Calculated properties

Q: What does r2SCAN give for the (100) Ag1 As1 Ca1 O4 surface (I-4) (13.9 Å film)?
A: The E_vac − E_CBM is 3.9 eV.

Task: estimate the MS-B86bl result for the (110) surface of BaScAgS2Se (Cmcm) (7.7 Å film).
Answer: E_vac − E_CBM 2.2 eV

Task: estimate the r2SCAN+rVV10 result for Se-site P (next to 1 Mn and 2 Pt) in a sheet of Mn1 Pt2 Se6 (1 in 18) (remark: doubtful).
Answer: E_vac − E_CBM 5.3 eV

Task: estimate the PBEsol result for the (010) Ba4 Br4 Ge1 surface (C2/m) (9.5 Å film).
Answer: E_vac − E_CBM 2.0 eV

Q: What does PBEsol give for the (11-20) Cr1 I6 Tl1 V1 surface (P312) (7.1 Å film)?
A: The E_vac − E_CBM is 5.0 eV.

Task: estimate the HISS result for the (100) ordered Rb0.5Li0.5Br surface (Immm) (10.7 Å film).
Answer: E_vac − E_CBM 1.6 eV

Task: estimate the HSE06 result for the (100) As1 P1 Sr2 Zn1 surface (P2_1/m) (14.1 Å film).
Answer: E_vac − E_CBM 2.3 eV

Q: What does HSE06 give for the (100) Ca1 Cu2 Ge1 Se4 surface (I-42m) (15.2 Å film)?
A: The E_vac − E_CBM is 3.8 eV.